Computed values

| Compound | Symmetry | System | Theory | Calculated minimum direct band gap [eV] |
|---|---|---|---|---|
| Hf₂PbBaO₆ | P4/mmm | applied [110]–[001] shear of +6.75% | HSE06@PBE | 4.784 |